Simulation summary

* Cu-Zn-Ga compound CuZnGa₂ (Cmcm, no. 63): r2SCAN longest distance from Cu to its first shell of neighbours 2.661 Å